First-principles data

SrHf2O5 (Amm2) / r²SCAN / bulk modulus 174 GPa
Ba2Ce4Ru11 (P-3m1) / r²SCAN / volume 20 Å³ per atom
Sb7O6F3 (R3m) / r2SCAN+rVV10 / formation energy -1.4 eV per atom
BaTiO3 (P-1) / HSEsol / theoretical band gap 5.8 eV; vs measured: BaTiO3 (perovskite, P4mm): band gap = 3.3 eV (approximate)